Simulation summary

Task: estimate the MS0 result for monoclinic Fe4As4Sb3P (Cm).
Answer: mixing energy relative to FeAsP and FeAsSb in the P2/m structure -0.897 meV/atom